Calculated properties

r2SCAN predicts that monoclinic Sc₃Am(BO₃)₄ in C2 has a valence-band separation Ev1 − Ev2 within the VBM spin channel of 0.03 eV and a magnitude of the VBM offset between spin channels of 1.26 eV.
r2SCAN gives orthorhombic ScZnGaSn in Pmmm a ΔEf of -0.4 eV atom⁻¹.
r2SCAN predicts that orthorhombic AgPdGaO₄ in Imma has an elastic modulus c11 of 215 GPa, an elastic modulus c12 of 118 GPa, an elastic modulus c13 of 129 GPa, an elastic modulus c22 of 261 GPa, an elastic modulus c23 of 154 GPa and an elastic modulus c33 of 201 GPa.
r2SCAN predicts that Nb2WCo9 in P4/mmm has a site-projected magnetic moment of Nb of -0.31 μB and a site-projected magnetic moment of W of -0.26 μB.
r2SCAN predicts that orthorhombic Hf₄ZrN₆ in Cmcm has an elastic modulus c44 of 77.2 GPa, an elastic modulus c55 of 101 GPa and an elastic modulus c66 of 187 GPa.
r2SCAN predicts that hexagonal LaRhBi in P6̄2m has a G of 32.5 GPa, a modulus of elasticity in tension of 87.2 GPa, a Poisson's ratio (μ) of 0.34, a crystallographic density Dx of 10.2 g cm⁻³, a bulk modulus −V(∂P/∂V) of 91.9 GPa and a universal elastic anisotropy index of 0.21.
r2SCAN gives cubic GaRh₂Se₄ in Fd3̄m a shortest Rh–Se distance of 2.51 Å and a shortest Ga–Se distance of 2.56 Å.
r2SCAN gives Er2Mg in I4/mmm an imaginary part of the interband dielectric function at 3 eV of 9.4 and an imaginary part of the interband dielectric function at 5 eV of 4.7.
r2SCAN predicts that tetragonal YHfAl in P4/nmm has a spectral width of the hyperbolic regime of 0.00 eV and an average interband ε₂ between 800 and 2500 nm of 34.
r2SCAN+rVV10 gives monoclinic KTl₂PaI₈ in P2/m a volume of 48 Å3/atom.
r2SCAN gives trigonal Ta₅Mo₄ in P3̄m1 a G of 66.3 GPa, a modulus of elasticity in tension of 182 GPa, a Poisson's ratio (μ) of 0.37, a crystallographic density Dx of 14.2 g cm⁻³, a bulk modulus −V(∂P/∂V) of 233 GPa and a universal elastic anisotropy index of 1.1.
r2SCAN predicts that monoclinic La₄TiO₄Se₄ in C2/m has a G of 36.8 GPa, a modulus of elasticity in tension of 93.9 GPa, a Poisson's ratio (μ) of 0.27, a crystallographic density Dx of 5.68 g cm⁻³, a bulk modulus −V(∂P/∂V) of 68.2 GPa and a universal elastic anisotropy index of 0.39.
r2SCAN+U+rVV10 predicts that triclinic VNICl₃ in P1̄ has a Bader partial charge averaged over V sites of 1.92 e, a Bader partial charge averaged over N sites of -0.92 e, a Bader partial charge averaged over I sites of 0.66 e and a Bader partial charge averaged over Cl sites of -0.56 e.
r2SCAN predicts that rhombohedral Zn₃FeCr₈S₁₆ in R3m has a G of 45.2 GPa, a modulus of elasticity in tension of 117 GPa, a Poisson's ratio (μ) of 0.29, a crystallographic density Dx of 3.94 g cm⁻³, a bulk modulus −V(∂P/∂V) of 94.4 GPa and a universal elastic anisotropy index of 0.17.
r2SCAN predicts that tetragonal Zr₂CoZn in P4/mmm has an average interband ε₂ between 800 and 2500 nm of 34.
r2SCAN+rVV10 predicts that rhombohedral Ca₂IrB in R3m (remark: metallic, and in good metals electrons carry most of the heat) has a κe at 300 K (Wiedemann–Franz, r2SCAN) of 43 W/(m·K), a Pugh ratio (K/G) of 3.03, a longitudinal wave velocity of 4.00 km s⁻¹, a shear wave velocity of 1.92 km s⁻¹, an average speed of sound of 2.16 km s⁻¹, a θ_Debye of 228 K and a glass limit of κ_lat of 0.55 W/(m·K).
r2SCAN predicts that cubic HgCo₂S₄ in Fd3̄m has a calculated band gap Eg of 0.7 eV.
r2SCAN predicts that tetragonal ScCrRh₆ in P4/mmm has a ρλ product along the least favorable axis of 12.8 ×10⁻¹⁶ Ω m².
r2SCAN+rVV10 predicts that monoclinic C₄H₈ClF₂NO₂ in P2₁/c has an EFG Vzz (N) of 2.58 ×10²¹ V/m², an asymmetry parameter η of the N EFG tensor of 0.14, a N NQCC (absolute value) of 1.28 MHz, a highest pure quadrupole resonance frequency of nitrogen of 1.00 MHz, an EFG Vzz (Cl) of 5.01 ×10²¹ V/m² and an asymmetry parameter η of the Cl EFG tensor of 0.09.
r2SCAN predicts that orthorhombic LaNi₃Pt₂ in Cmmm has a reflectance at 450 nm of 57 %, a reflectance at 550 nm of 59 %, a reflectance at 633 nm of 62 % and a reflectance at 650 nm of 62 %.
r2SCAN gives Y3Rh2Zn9 in Immm an electronic density of states at the Fermi level N(EF) of 0.56 per eV per atom.
r2SCAN gives cubic SrAuAl in P2₁3 a Sr 4d projected DOS at the Fermi level (states/eV per Sr atom) of 0.28, an Au 5d projected DOS at the Fermi level (states/eV per Au atom) of 0.034 and an Al 3p projected DOS at the Fermi level (states/eV per Al atom) of 0.30.
r2SCAN gives orthorhombic TiZn₃ in Pmmn a ρλ product along the least favorable axis of 19.6 ×10⁻¹⁶ Ω m².
r2SCAN gives LaCuAsP in Imm2 a reflectance at 450 nm of 46 %, a reflectance at 550 nm of 43 %, a reflectance at 633 nm of 42 % and a reflectance at 650 nm of 42 %.